{"formula": "scandium indium nitride (ScIn₅N₆)", "sg": "P3m1", "case": "neutral vacancy on the indium sublattice (site 5 of 5), 36-atom host supercell, chemical potentials taken from the elemental phases", "xc": "r²SCAN", "formation energy [eV]": 6.6}
{"formula": "Mg2Cd3Te5", "sg": "Cm", "case": "neutral Te vacancy (site 2 of 5), 30-atom cell, from the pure elements", "xc": "HSE", "remark": "doubtful: it includes the strain energy of another functional's geometry", "formation energy [eV]": 3.5}
{"formula": "Ga₂BiSbO₈", "sg": "Cmmm", "case": "neutral vacancy on the gallium sublattice, 48-atom host supercell, chemical potentials taken from the elemental phases", "xc": "SevenNet-l3i5+D3(BJ) (machine-learned potential)", "formation energy [eV]": 9.5}
{"formula": "YRh3Cu2", "sg": "P6/mmm", "case": "neutral O interstitial, 36-atom cell, from the pure elements", "xc": "r²SCAN", "formation energy [eV]": -2.0}
{"formula": "FeB₂O₄", "sg": "C2/c", "case": "neutral boron on the iron site, 28-atom host supercell, chemical potentials taken from the elemental phases", "xc": "r2SCAN+rVV10", "remark": "not the ground state; doubtful: it includes the strain energy of another functional's geometry", "formation energy [eV]": 3.0}
{"formula": "WMoS3Se", "sg": "Imm2", "case": "neutral W vacancy, 24-atom cell, from the pure elements", "xc": "r2SCAN-L", "remark": "doubtful: it includes the strain energy of another functional's geometry", "formation energy [eV]": 4.8}
{"formula": "lithium nitridovanadate (Li₇VN₄)", "sg": "P4₂/nmc", "case": "neutral vacancy on the lithium sublattice (next to 5 Li, 4 N and 1 V), 48-atom host supercell, chemical potentials taken from the elemental phases", "xc": "GGA-PBEsol", "remark": "doubtful", "formation energy [eV]": 2.7}
{"formula": "intermetallic TaNiGa", "sg": "F4̄3m", "case": "neutral tantalum on the gallium site, 24-atom host supercell, chemical potentials taken from the elemental phases", "xc": "r²SCAN", "formation energy [eV]": 3.9}
{"formula": "Mo₂SSe₃", "sg": "Pmm2", "case": "neutral vacancy on the molybdenum sublattice (site 4 of 4), 48-atom host supercell, chemical potentials taken from the elemental phases", "xc": "rVV10", "remark": "doubtful", "formation energy [eV]": 5.2}
{"formula": "intermetallic Zr₃RuFe₂", "sg": "P4/mmm", "case": "neutral vacancy on the zirconium sublattice (8-fold site), 24-atom host supercell, chemical potentials taken from the elemental phases", "xc": "r²SCAN", "remark": "doubtful", "formation energy [eV]": 3.4}
{"formula": "HfNbCSn", "sg": "P3̄m1", "case": "neutral vacancy on the hafnium sublattice, 32-atom host supercell, chemical potentials taken from the elemental phases", "xc": "SevenNet-l3i5 (machine-learned potential)", "formation energy [eV]": 3.6}
{"formula": "Hf4CuGa", "sg": "P4/mcc", "case": "neutral Cu vacancy, 24-atom cell, from the pure elements", "xc": "rev-vdW-DF2", "remark": "doubtful: it includes the strain energy of another functional's geometry", "formation energy [eV]": 1.4}
{"formula": "chromium titanium zirconium nitride (CrTiZrN₃)", "sg": "I4mm", "case": "neutral chromium on the zirconium site, 30-atom host supercell, chemical potentials taken from the elemental phases", "xc": "HSE", "remark": "doubtful: it includes the strain energy of another functional's geometry", "formation energy [eV]": 2.3}
{"formula": "CaLa2In9", "sg": "P4/mmm", "case": "neutral In vacancy (site 4 of 4), 24-atom cell, from the pure elements", "xc": "GGA-PBEsol", "formation energy [eV]": 1.2}
{"formula": "cesium vanadium selenide (CsVSe₃)", "sg": "C222₁", "case": "neutral vacancy on the cesium sublattice, 40-atom host supercell, chemical potentials taken from the elemental phases", "xc": "SevenNet-l3i5 (machine-learned potential)", "formation energy [eV]": 2.6}
{"formula": "In2Ga5P2As5", "sg": "Imm2", "case": "neutral As vacancy (site 5 of 5), 28-atom cell, from the pure elements", "xc": "HSE", "remark": "doubtful: it includes the strain energy of another functional's geometry", "formation energy [eV]": 3.2}